First-principles data

TM run on ordered BaZr0.5Ti0.5Se3 [Fm-3m] finished: average volume per atom = 27 Å^3/atom
HSE03+SOC run on molybdenum triboride (MoB3) [C2/m] finished: calculated E_gap = 0.0 eV
DFT (r2SCAN) run on intermetallic SrNiCu2 [R3m] (remark: without LO-TO splitting) finished: highest optical phonon frequency at Γ = 255 cm^-1
DFT (LDA) run on intermetallic VIr3 [Pm-3m], at 3 gigapascals finished: density of electronic states g(E) within roughly 0.2 eV on either side of the Fermi level = 0.564 states/eV per atom, Fermi velocity averaged over the Fermi surface = 4.710 10⁵ m/s
hybrid DFT (HSE06) run on intermetallic BaSrPdAg [Amm2], (001) in-plane biaxial strain of +1% finished: average volume per atom = 33 Å^3/atom
hybrid DFT (HSE06) run on K2Li4LaAcAs4 [C2/m], (001) in-plane biaxial strain of +0.5% finished: calculated E_gap = 1.5 eV
PET-MAD-S 1.6 (machine-learned potential) run on ordered Cs0.5Rb0.5CaP [P4mm] finished: single-crystal elastic constant C44 = 5.40 GPa, Poisson's ratio νH in the Hill approximation = 0.306, polycrystalline longitudinal elastic wave velocity vl = 3.568 km/s, transverse elastic wave velocity in the polycrystal = 1.885 km/s, ΘD (elastic) = 193.9 K
DFT (PBEsol) run on ordered Ge0.5Si3.5C [R3m], at 4 gigapascals finished: density of electronic states g(E) within roughly 0.2 eV on either side of the Fermi level = 0.138 states/eV per atom
DFT (PBEsol) run on intermetallic Sr2CuAl [R3m] finished: lowest zone-center optical phonon frequency (negative if imaginary) = 71.07 cm^-1
MACE-MPA-0 (machine-learned potential) run on TaIr2Ga [I4/mmm] finished: incompressibility = 280 GPa
TM run on yttrium silver phosphide YAg3P [P4mm] finished: calculated E_gap = 0.0 eV
HSE12s run on cadmium zinc sulfide Cd2Zn5S7 [R3m] finished: calculated E_gap = 2.7 eV
r²SCAN-L run on Cd3MgSe3Te [P3m1] finished: harmonic mean of the directional hole effective masses = 0.401 m₀
AM05 run on Al2AsSb [P3m1] finished: formation energy = -0.2 eV per atom
hybrid DFT (HSE06) run on Si2S3O [C2], (010) in-plane biaxial strain of +1% finished: average volume per atom = 21 Å^3/atom
DFT (r2SCAN) run on Ca6Se3O2 [C2/m] (remark: doubtful: the gap is so narrow that the bands may be inverted) finished: CBM effective mass = 0.78 m₀